DFT results

Within r2SCAN+rVV10, C6H6 adsorbed on methylated amorphous SiO₂ with 2.8 Si-CH₃/nm² and 1.4 OH/nm² (model of SiOCH) (1.45 nm² surface unit cell) (remark: one patch of a glass that a learned potential made; the slab may have a lower form) is found to have a minimum interatomic distance between C of the adsorbed molecule and H of the substrate surface of 2.63 Å and a Bader charge of the adsorbate of 0.03 e.
Within r2SCAN+rVV10, bis(ethylcyclopentadienyl)ruthenium adsorbed on a full inhibitor layer of acetylacetone (enol) (bound by Hacac + OH* → C5H7O2* + H2O; 2.0 per nm²), less one molecule per cell, on amorphous TiO₂ with 4.1 OH/nm² (1.46 nm² surface unit cell) (remark: one patch of a glass that a learned potential made) is found to have a minimum interatomic distance between C of the adsorbed molecule and H of the substrate surface of 2.37 Å, a vertical distance of the precursor's Ru above the undisturbed layer's highest heavy atom of -0.1 Å and a Bader charge of the adsorbate of 0.03 e.
Within r2SCAN+rVV10, Mo(C6H6)2 adsorbed on AlN(0001) with every outermost Al atom capped, 75% by NH₂ and 25% by NH₃ (1.00 nm² surface unit cell) (remark: the polar slab has an unscreened field) is found to have a minimum interatomic distance between C of the adsorbed molecule and H of the substrate surface of 2.63 Å and a Bader charge of the adsorbate of 0.02 e.
Bis(2,4-dimethylpentadienyl)ruthenium adsorbed on a full inhibitor layer of acetylacetone (enol) (bound by Hacac + NH2* → C5H7O2* + NH3; 3.4 per nm²), less one molecule per cell, on a-Si₃N₄ with 4.3 NH₂/nm² and 4.3 NH/nm² (1.16 nm² surface unit cell) was studied in r2SCAN+rVV10 (remark: one patch of a glass that a learned potential made; the slab has a lower form), where its minimum interatomic distance between C of the adsorbed molecule and H of the substrate surface equals 2.37 Å, its vertical distance of the precursor's Ru above the undisturbed layer's highest heavy atom equals 1.4 Å and its Bader charge of the adsorbate equals 0.02 e.
Tetrakis(dimethylamido)hafnium adsorbed on a full inhibitor layer of methoxytrimethylsilane (bound by SiMe3(OMe) + H* → SiC3H9* + CH4O; 2.5 per nm²), less one molecule per cell, on amorphous HfO₂ with 6.7 OH/nm² (1.19 nm² surface unit cell) was studied in r2SCAN+rVV10 (remark: one patch of a glass that a learned potential made), where its minimum interatomic distance between C of the adsorbed molecule and H of the substrate surface equals 2.30 Å, its vertical distance of the precursor's Hf above the undisturbed layer's highest heavy atom equals 0.3 Å and its Bader charge of the adsorbate equals 0.01 e.
Within r2SCAN+rVV10, bis(ethylcyclopentadienyl)ruthenium adsorbed on a full inhibitor layer of bis(dimethylamino)dimethylsilane (bound by SiMe2(NMe2)2 + H* → SiC4H12N* + C2H7N; 1.4 per nm²) on Cu2O(100) with 5.6 bridging OH per nm² (a model of copper's native oxide) (1.43 nm² cell) is found to have a minimum interatomic distance between C of the adsorbed molecule and H of the substrate surface of 2.28 Å, a vertical distance of the precursor's Ru above the undisturbed layer's highest heavy atom of 1.1 Å and a Bader charge of the adsorbate of 0.00 e.
Within r2SCAN+rVV10, 1-hexene adsorbed on amorphous Al₂O₃ with 7.2 OH/nm² (1.11 nm² surface unit cell) (remark: one patch of a glass that a learned potential made; the slab has a lower form) is found to have a minimum interatomic distance between C of the adsorbed molecule and H of the substrate surface of 2.29 Å and a Bader charge of the adsorbate of 0.04 e.